{"compound": "gallium-doped wurtzite Al0.67Sc0.33N (8.33% of cation sites)", "system": "ε = -2% (biaxial), (0001) film, Al28Sc16Ga4N48 SQS supercell, collective wurtzite-to-wurtzite inversion via the layered-hexagonal geometry", "method": "r2SCAN+rVV10", "remark": "this method missed its lab check; real films switch at far lower fields", "intrinsic coercive field from the maximum slope of the switching path, forward [MV/cm]": 31.4, "E_c,int from the path's maximum slope, backward direction [MV/cm]": 31.5}
{"compound": "β-Si3N4(0001) with 6.0 NH2 and 6.0 NH per nm², then modified (added HCl: 2.7 per nm²)", "system": "recoil ejection of NH4 from the surface, kick along the outward normal to the group NH4 as a whole, which has no covalent bonds to the surface and whose N lies 1.01 Å below the highest atom, 1.50 nm² cell at 0 K", "method": "r2SCAN+rVV10 on r2SCAN geometries", "remark": "not checked against measurements; it's an ion on the surface but leaves neutral, so this includes moving an electron", "ΔE for removal of neutral NH4 to infinity (all atoms frozen) [eV]": 5.82}
{"compound": "Al atom occupying an Ru site in amorphous Ru37Ta37N26", "system": "avg. over sites", "method": "RPBE on r2SCAN geometries", "remark": "not checked against measurements; a learned potential made the glass; only 2 sites gave a value", "formation energy of the substitutional atom, bulk Al and Ru references [eV]": -0.49}
{"compound": "Na2CdPb", "space_group": "F-43m", "method": "RPBE + Boltzmann transport with electron-phonon scattering", "remark": "the same calculation in r2SCAN missed its lab check", "phonon-limited electrical resistivity at 295 K [μΩ-cm]": 40.4, "carrier mean free path of the electrons at 295 K, as the ρλ product over the electron-phonon resistivity [nm]": 9.39}
{"compound": "gaseous Zr(OMe)2", "system": "name: dimethoxozirconium", "method": "ωB97M-V without VV10//ωB97X-D3(BJ)", "remark": "a ground state's spin is unsure; spin-contaminated", "molecular dipole moment [D]": 1.64}
{"compound": "hydrolytic Si–O scission aided by HF(aq) in the Si(OSiH3)2(CH3)-OSiH3 cluster representing a low-k SiCOH dielectric", "system": "1 M etchant, +3 explicit H2O, direct reaction, no adduct formed", "method": "ωB97M-V/SMD//B3LYP-D4", "remark": "this method missed its lab check", "electronic energy of the reactant complex relative to the isolated reactants [kJ mol⁻¹]": -30.4, "electronic energy of the transition state relative to the separated reactants (Si-O forms, Si-O breaks and 5 H transfers) [kJ/mol]": 40.4, "electronic energy ΔE of the product complex referenced to the free reactants [kJ mol⁻¹]": -22.4}
{"compound": "anatase TiO2", "space_group": "I41/amd", "system": "interstitial H next to interstitial H, charge +2, C2h symmetry, local vibrational mode: the 2nd highest of 4, shared by the defect's H and H", "method": "PBEsol at r2SCAN's lattice", "harmonic wavenumber [cm⁻¹]": 3411}
{"compound": "W(110) (clean surface)", "system": "reaction [C5H4N]* + Hf(NEtMe)4 → NEtMe* + [C5H4N]Hf(NEtMe)3* (Hf(NEtMe)4 = tetrakis(ethylmethylamido)hafnium) at a full inhibitor layer of pyridine (bound by pyridine → C5H4N* + ½ H2; 4.7 per nm²), 1.48 nm² supercell, gas pressure 10 Pa", "method": "transition-state theory on rev-vdW-DF2//r2SCAN+rVV10", "remark": "not checked against measurements; a structure isn't fully relaxed; from a constrained structure, not a true saddle; the final products' energy is unknown; with estimated vibrations", "log10 of the net rate per site in s⁻¹ at 150 °C, ignoring competing reactions": -76.6, "log10 of the net rate per site in s⁻¹ at 250 °C, ignoring competing reactions": -63.4, "log10 of the net rate per site in s⁻¹ at 350 °C, ignoring competing reactions": -54.3}
{"compound": "formation of Al(CH3CH(CH2)CH3)2Cl* and Rh(CO)2* from Al(CH3CH(CH2)CH3)2* and RhCl(CO)2* on the Al/Rh termination of RhAl(110)", "method": "RPBE//rev-vdW-DF2", "remark": "this method puts whole depositions too far uphill; an adsorbate has partly split", "reaction energy at infinite separation of the adsorbed species [eV]": -0.66}
{"compound": "the reaction cyclo[C(O)CCHCHCCHCHCH2]* → CCHCHCCHCHCH2CO* on Rh(211)", "method": "r2SCAN+rVV10//rev-vdW-DF2", "remark": "not checked against measurements; the slab's lower magnetic state isn't used", "reaction energy at infinite separation of the adsorbed species [eV]": -1.14}
{"compound": "amorphous phase of In-Ga-Zn-O with 5:1:6 cation stoichiometry", "system": "O atom (neighbours Zn at 1.95 Å (which has 4 O), Zn at 1.98 Å (5 O), Zn at 2.03 Å (4 O), In at 2.17 Å (5 O); 2.93 Å from the defect) at an O vacancy (charge +1; the missing O was bonded to 1 In, 1 Ga and 2 Zn; nearest metals Ga at 1.6 Å, In at 2.1 Å, Zn at 2.2 Å, Zn at 2.9 Å and Zn at 2.9 Å)", "method": "r²SCAN", "remark": "a learned potential made the glass; it may ionize in a larger cell; this form is never the stable one in HSE06", "s-like net spin within the atom's PAW radius [electrons]": 0.006, "p component of the local spin magnetization in the PAW sphere [electrons]": 0.069}
{"compound": "amorphous InGaZnO4", "system": "O atom (neighbours Zn at 1.93 Å (which has 5 O), Zn at 1.99 Å (4 O), In at 2.09 Å (6 O), Zn at 2.33 Å (5 O)), defect-free, quenched sample 5, 1 eV broadening, energy scale calibrated to ZnO's measured peak", "method": "r2SCAN with half a core hole", "remark": "not checked against measurements; a learned potential made the glass", "absolute height of the 1st of 3 peaks in the oxygen K-edge absorption spectrum [Mb]": 1.03, "cross section at the 2nd of 3 maxima in the O K-edge NEXAFS [Mb]": 1.04, "O K-edge absorption cross section at the 3rd of 3 peaks [Mb]": 0.60}